Calculated properties

HSE06 run on monoclinic hafnium(IV) oxide (#14), (W(Hf) + Y(Hf)) complex, spin-1/2 center with charge 0 and roughly C1 symmetry finished: net spin on all the Hf atoms = 0.03 electrons, net spin on all the O atoms = 0.21 electrons, net spin on all the W atoms = 0.76 electrons, net spin on all the Y atoms = 0.00 electrons